We ran PBE on HfZrO4 in I-4m2 (1 + 1 superlattice) and found that its atomic volume is 14.4 A^3/atom. When a 2D slab of boron nitride (BN) (two layers, turned 180°, N over B) is calculated with rev-vdW-DF2, the CBM depth below vacuum is 1.60 eV. When a 2D slab of BiSbSeTe2 (two layers, parallel, Te over Se) is calculated with r²SCAN+rVV10, the calculated E_gap is 0.59 eV. When Fe2PdNi in P4/mmm, no. 123 is calculated with LDA, the near-Fermi-level density of states (DOS, window half-width ≈ 0.4 eV) is 0.836 states/eV per atom, the spin polarization near the Fermi level is -34.60 % and the maximum site-projected spin moment is 2.662 μ_B. We ran LDA (VWN) on a 2D slab of molybdenum diselenide (MoSe2) (two layers, turned 180°, Se over a hollow) and found that its calculated minimum direct band gap is 1.533 eV. When PtRuNi2Si2Ge2 in Pm (1 + 1 superlattice) is calculated with r2SCAN, the near-Fermi-level density of states (DOS, window half-width ≈ 0.4 eV) is 0.333 states/eV per atom. When Pd2GeSi in Pmc21 is calculated with PET-OMat-S (machine-learned potential), the formation enthalpy is -0.47 eV atom⁻¹. When a 2D slab of Al2SeS is calculated with PBE+D3(BJ) (remark: doubtful), the CBM depth below vacuum is 4.01 eV.